Crystal & Space group & Case & Functional & Remark & Result \\
\hline
(NH₂ + H)/AlN(10-10) at full coverage (one NH₂ atop each surface Al, one H atop each surface N) & - & band of the N-H stretch of hydrogen-bonded NH bonded to three Al (one mode per cell) at the reacting site before the step N-H* + N-Hf(NH2)3* → (N)2Hf(NH2)2* + NH3 (earlier: HfCl4 binds at N-H and loses Cl as HCl, then NH3 replaces the grafted group's Cl with NH2, releasing HCl (three times)), 0.9 nm² cell & rev-vdW-DF2 & not checked against measurements & infrared intensity (per cell, field normal to the surface) 26 km/mol \\
β-Si3N4(0001) with 6.0 F and 6.0 NH per nm² & - & ligand transfer F* + SiCl2(CH3)2 → Cl* + SiFCl(CH3)2, which hands Cl to a top Si atom (originally bonded to 3 N and 1 F), 1.50 nm² cell & rev-vdW-DF2//r2SCAN+rVV10 & r2SCAN+rVV10 missed its lab check on barriers & activation barrier (from the adsorbed state) 2.13 eV; transition-state energy (relative to the separated reactants) 1.77 eV; reverse barrier (from the adsorbed products) 2.05 eV; overall barrier (largest rise from any state to a later one, desorption included) 2.13 eV \\
ordered Hf₀.₅Zr₀.₅O₂ & #7 & Mg incorporated on the Hf sublattice paired with W incorporated on the Hf sublattice, an ordered alloy, in its lowest form at each charge & DD-r2SCAN & not checked against measurements & relaxation volume (charge 0) -3.6 Å³; slope of the formation energy with tensile biaxial strain in the (001) plane (charge 0) 69 meV/%; slope of the formation energy with tensile strain under uniaxial stress along [100] (charge 0) 7 meV/% \\
bare non-crystalline Al₂O₃ & - & surface Al atom (bonded to 4 O, and to Cl of the adsorbate; 1.0 Å below the adsorbate-free surface's top heavy atom) beside reacted ZrCl4 (split into Cl3Zr (on Al and O) and Cl (on Al)), coverage 0.90 per nm² & r2SCAN on r2SCAN+rVV10 geometries & one small patch, and a learned potential made the glass; other products may be lower & Bader charge of Al (ground state) 2.48 e; Bader charge of Al (with the core hole, counting its charge) 2.87 e \\
Ge(100)-(2×1), with one H on each dimer atom & - & etch step F2(g) → F (on a further Ge) + F (on the site's own Ge), with none of the surface's bonds parted, though Ge-Ge is stretched to 3.0 Å (the first reaction of F2 near the Ge-Ge back bond of (*Ge)2GeF2; once the site has reacted with 1 HF), 1.28 nm² cell & r2SCAN+rVV10 & this method missed its lab check on barriers; another bond may react more easily; no saddle was found & activation barrier (from the start of the path) 0.00 eV \\
unpassivated Al(111) surface & - & reaction Ta(NMe2)5 → Ta(NMe2)4* + NMe2* (dissociative adsorption), 1.10 nm² cell & r2SCAN+rVV10 & this method missed its lab check on barriers; a lower path may exist; a structure isn't fully relaxed; the saddle may be that of another motion & reverse barrier 0.19 eV \\
adsorbed Pt atom (Pt_ad) on free-standing monolayer 1T-ZrS₂ & - & - & rev-vdW-DF2 & at one charge the adatom has sunk in, nearly as a split interstitial; such values missed their lab check & transition level above valence band (+2/0) -0.14 eV; transition level below conduction band (+2/0) 1.28 eV; transition level relative to the vacuum level (+2/0) -6.74 eV \\
clean β-Ga₂O₃(010) slab & - & surface O atom (bonded to 2 Ga, and to Hf of the adsorbate; 0.1 Å below the adsorbate-free surface's top heavy atom; one of 2 alike) beside intact adsorbed Hf(NMe2)4, coverage 0.73 per nm² & r2SCAN+rVV10 & the surface is metastable, as it has a lower form; partly dissociated, with a bond stretched by over 18%; a bond of the surface opens & shortest bond length O-Ga 1.87 Å; longest bond length O-Ga 1.95 Å; bond length O-Hf (to the adsorbate) 2.05 Å \\
hydroxylated monoclinic ZrO2(-111), with 4.5 bridging OH per nm² & - & C atom (bonded to 3 H and N; the lower in binding energy of 2 such) of intact adsorbed 1,3-dimethylimidazol-2-ylidene, coverage 0.75 per nm² & r2SCAN ΔSCF on r2SCAN+rVV10 geometries & not checked against measurements; a bond of the surface opens & core-level C 1s binding-energy shift (relative to C bonded to 3 H and N in gaseous IMe) -0.85 eV; initial-state part of the C 1s shift (relative to C bonded to 3 H and N in gaseous IMe) 0.39 eV; final-state (screening) part of the C 1s shift (relative to C bonded to 3 H and N in gaseous IMe) -1.24 eV \\
heavily doped GaAs (F-43m) with 1.56% substitution of Ga by Hf ([Hf] = 3.4×10²⁰ cm⁻³) & - & periodic array of neutral dopants, at the undoped r2SCAN lattice, no spin-orbit coupling & DFT (r2SCAN) & not checked against measurements; dopant states pin the Fermi level, so the carrier count is an estimate & shift of the valence band edge on doping (aligned at the host's cores) -0.051 eV; spectral weight kept by the valence band edge 96 %; share of the valence band edge on Hf 1.2 %; spin splitting of the valence band edge (minority minus majority) 0.004 eV; shift of the conduction band edge on doping (aligned at the host's cores) 0.021 eV; spectral weight kept by the conduction band edge 97 % \\
transition state of the gas-phase oxygen transfer NbCp(CO)3 + N2O → NbOCp(CO)3 + N2 & - & singlet path & ωB97X-D3(BJ) & - & magnitude of the imaginary frequency 478 cm-1; Nb-N distance (shorter additional bond between the two reactants) 2.23 Å; Nb-N Mayer bond order (shorter additional bond between the two reactants) 0.63; Nb-N distance (longer additional bond between the two reactants) 2.56 Å; Nb-N Mayer bond order (longer additional bond between the two reactants) 0.18; total Hirshfeld charge on the first reactant's atoms 0.66 e \\
dissociation of adsorbed ScBr₃ into adsorbed ScBr₂ and Br on CH₃CH(CH₂)CH₃-precovered Al/Sc-terminated Al₃Sc(111) (3.4 CH₃CH(CH₂)CH₃/nm²) & - & 1.16 nm² cell & r2SCAN+rVV10//rev-vdW-DF2 & the same calculation in rev-vdW-DF2 missed its lab check on clean surfaces' barriers; the barrier may be too high, as the path starts above the reactants' lowest state; the saddle has no imaginary mode on a rigid slab; the layer rearranges into a higher form than its reference, and a lower one may exist; any barrier to entering the layer is left out & energy of the transition state relative to the gas-phase reactant -1.05 eV \\
Dy2O3 & Ia-3 & Nb on Dy's site, on the 8a site with 6 O neighbours at a mean 2.28 Å & r2SCAN with HSE06 band edges & less sure for a partly filled d or f shell; the host's gap may be too narrow & transition level above valence band (+2/+1) 3.65 eV; transition level below conduction band (+2/+1) 1.80 eV; transition level above valence band (+1/0) 4.52 eV; transition level below conduction band (+1/0) 0.94 eV; transition level above valence band (0/-1) 4.99 eV; transition level below conduction band (0/-1) 0.46 eV \\
SiF₂I₂* → SiF₂I* + I* on Si-terminated ZrSi₂(021) (c < a < b) & - & - & r2SCAN+rVV10//rev-vdW-DF2 & the same calculation in rev-vdW-DF2 missed its lab check; the saddle has no imaginary mode on a rigid slab; the saddle is mainly another motion than the bond's breaking & activation barrier from the adsorbed reactant 0.07 eV; energy of the transition state relative to the gas-phase reactant -0.49 eV \\
0.25 ML O(fcc)/Ir(111)-(2×2) & - & surface Ir atom (bonded to 9 Ir, and to Br of the adsorbate; 1.2 Å below the adsorbate-free surface's top heavy atom; one of 2 alike) beside intact adsorbed SiBr4, coverage 0.98 per nm² & PBEsol ΔSCF on r2SCAN+rVV10 geometries & its lab check passed, but had no case like this; at best metastable, as a reacted form is lower & core-level Ir 4f7/2 binding energy (from the Fermi level, calibrated to one measured line) 60.48 eV; core-level Ir 4f7/2 binding-energy shift (relative to the substrate's own line) -0.33 eV \\
polar orthorhombic HfO₂ (space group 29) with cation-site Sr at 6.25% and compensating O vacancies on 3.12% of the O sublattice & - & clamped to the polar phase's (001) plane at +2% biaxial strain, in its own lowest orientation, one quasi-random Hf30Sr2O62 cell & HSE06 on r2SCAN+rVV10 geometries & not checked against measurements & calculated band gap (counting any defect levels) 5.20 eV \\